Computed values

Formula; Space group; Case; Method; Remark; Magnetic moment per atom [Bohr magnetons per atom]
rock-salt erbium antimonide; -; -; revPBE; -; 1.32
B2 MnNi; Pm3̄m; -; revPBE; -; 2.17
GaMn₆Sn; P6̄m2; +1.6% uniaxial deformation along [0001], cell otherwise fixed; DFT-PBEsol; -; 1.11
Cr₅NiTe₆; P3̄m1; -; DFT-PBE; -; 1.47
Nb₂O₈VW; Pm; -; DFT-r2SCAN; -; 0.22
Co₃Fe₂Ni₃; P4̄m2; -; DFT (LDA); -; 1.46
Al₂Au₆Gd₃; Im3̄m; -; PBE+U; -; 2.07
FeRh2O4; I41/amd; -; DFT-r2SCAN; -; 0.57
manganese tetraborate; Pmn2₁; -; PBE+U; -; 0.42
B₄Fe₃Ni; Pmn2₁; (100) plane strained biaxially by +2.25%; DFT-PBE; -; 0.32
CrF₆Sn; R3̄; keeping the CuSnF₆ lattice; DFT-PBEsol; -; 0.43
IrO₈RuSr₄; C2/m; (010) plane strained biaxially by -1%; DFT-PBEsol; doubtful; 0.07
HfMn; P6̄m2; -; revPBE; not the ground state; 1.45
KYMo2O6; P-6m2; on the lattice of KYMn2O6; DFT-PBE; -; 0.20
Rb2BaV4O12; P4/mmm; -; DFT-r2SCAN; -; 0.00
AgMn₂NiSb₂; R3m; keeping the Mn₂NiCuSb₂ lattice; RPBE; -; 1.43